Simulation summary

Compound	Symmetry	System	Functional	Remark	Formation enthalpy [eV]
tetragonal ordered Hf₀.₈Zr₀.₂N	#87	neutral N vacancy (next to 5 Hf and 1 Zr), pure-element reservoirs, 30-atom supercell	PET-OMAD-S (machine-learned potential)	-	3.32
rhombohedral ordered Hg₀.₅Zn₀.₅Se	#160	neutral Hg on the Zn site, pure-element reservoirs, 28-atom supercell	r2SCAN	-	1.10
YAu4Ag	F-43m	neutral Ag-on-Y antisite, 24-atom cell, from the pure elements	PBEsol	-	3.01
rock-salt AgCl	Fm-3m	neutral Ag interstitial, 32-atom cell, Cl-rich	SevenNet-0 (machine-learned potential)	-	1.67
triclinic PdPtGe	#1	neutral Pt vacancy (site 1 of 3), pure-element reservoirs, 27-atom supercell	PET-OMat-S (machine-learned potential)	-	0.57
trigonal MgMnTe₂	#156	neutral Mn on the Mg site (site 3 of 3), pure-element reservoirs, 36-atom supercell	PBEsol	-	1.87
triclinic PbSiGe₂	#1	neutral Pb vacancy (site 2 of 2), pure-element reservoirs, 32-atom supercell	PET-OMAD-S (machine-learned potential)	-	1.36
cubic ThPt₂	#227	neutral Pt vacancy, supercell size: 24 atoms, chemical potential limit: Pt-rich	PET-MAD-S 1.6 (machine-learned potential)	-	2.36
Be3Ti	C2/m	neutral Be vacancy (site 2 of 3), 36-atom cell, Be-rich	PBEsol	-	1.51
orthorhombic ordered Ge₁.₅Si₁.₅N₄	#44	neutral N vacancy (site 3 of 4), pure-element reservoirs, 28-atom supercell	SevenNet-0+D3(BJ) (machine-learned potential)	-	3.47
trigonal PtSeTe	#156	neutral Te vacancy, pure-element reservoirs, 27-atom supercell	PBE+D3(BJ)	-	2.54
chalcopyrite-type ZnGeP₂	-	neutral Zn on the Ge site, pure-element reservoirs, 32-atom supercell	r2SCAN	doubtful: it includes the strain energy of another functional's geometry	1.13
trigonal ordered Mg₀.₅Cd₀.₂₅Zn₀.₂₅O	#156	neutral Li at an interstitial site, pure-element reservoirs, 32-atom supercell	PBE	-	-0.67
tetragonal Bi₂O₂Te	#139	neutral Bi on the Te site, pure-element reservoirs, 25-atom supercell	PET-OMat-S (machine-learned potential)	-	1.53
cubic Zn₂La	#227	neutral H at an interstitial site, supercell size: 24 atoms, chemical potential limit: Zn-rich	PBEsol	doubtful: it includes the strain energy of another functional's geometry	-0.19
tetragonal ordered Hf₀.₅Zr₀.₅GeO₄	#119	neutral Zr on the Ge site (site 2 of 2), pure-element reservoirs, 36-atom supercell	rSCAN	doubtful: it includes the strain energy of another functional's geometry	-3.06
NaBeSb	P63/mmc	neutral Sb-on-Be antisite, under -1.6% of biaxial strain in the (0001) plane, 24-atom cell, from the pure elements	MACE-MPA-0 (machine-learned potential)	-	1.34
calcite-type NaNO₃	-	neutral N self-interstitial, pure-element reservoirs, 30-atom supercell	PBE	-	2.35
Cd4Zn2S3Se3	P3m1	neutral Se vacancy (next to 4 Cd), 36-atom cell, from the pure elements	PBEsol	-	2.22
tetragonal TiNbO₄	#113	neutral O vacancy (next to 1 Nb and 2 Ti), pure-element reservoirs, 24-atom supercell	PBE	doubtful: it includes the strain energy of another functional's geometry	5.57
gamma-Co₂Zn₁₁	-	neutral Co on the Zn site (site 1 of 3), supercell size: 26 atoms, chemical potential limit: Zn-rich	MACE-MPA-0 (machine-learned potential)	-	0.70
orthorhombic ordered Ta₀.₅Nb₀.₅As₀.₅P₀.₅	#44	neutral As on the P site, pure-element reservoirs, 36-atom supercell	MACE-MPA-0 (machine-learned potential)	-	0.74
monoclinic ordered Ga₀.₂₅Al₀.₇₅P₀.₂₅As₀.₇₅	#6	neutral Al vacancy (next to 4 As), pure-element reservoirs, 32-atom supercell	PET-OMat-S (machine-learned potential)	-	3.83
Bi2Sb2STe5	Cm	neutral Sb vacancy (site 1 of 2), 30-atom cell, from the pure elements	rVV10	-	2.20
AlB2-type CrB2	P6/mmm	neutral Cr vacancy, 24-atom cell, B-rich	PET-OMat-S (machine-learned potential)	-	-0.13
triclinic Ga₅AlP₃As₃	#1	neutral Al on the P site (site 3 of 3), pure-element reservoirs, 36-atom supercell	PBEsol	-	2.83
Al4SbPAs2	Pm	neutral As-on-P antisite, 32-atom cell, from the pure elements	LAK	doubtful: it includes the strain energy of another functional's geometry	0.26
LiC6	P6/mmm	neutral C vacancy, under -3% of biaxial strain in the (0001) plane, 42-atom cell, C-rich	PW91	doubtful: it includes the strain energy of another functional's geometry	4.35
rhombohedral PtCu₄	#166	neutral Pt vacancy, supercell size: 35 atoms, chemical potential limit: Cu-rich	WC	doubtful: it includes the strain energy of another functional's geometry	1.09
monoclinic ordered Cd₀.₅Mg₀.₂₅Zn₀.₂₅S₀.₇₅Te₀.₂₅	#6	neutral S self-interstitial, pure-element reservoirs, 32-atom supercell	PET-OMAD-S (machine-learned potential)	-	1.23
InAs	P3m1	neutral As vacancy, under +2% of biaxial strain in the (0001) plane, 36-atom cell, In-rich	rVV10	doubtful: it includes the strain energy of another functional's geometry	1.41
rhombohedral ordered Mg₀.₅Cd₀.₅Te	#160	neutral Cd on the Te site (next to 1 Cd and 3 Mg), 28-atom supercell under -2% (0001) biaxial strain ({111} of the parent cubic lattice), pure-element chemical potentials	PBEsol	-	3.68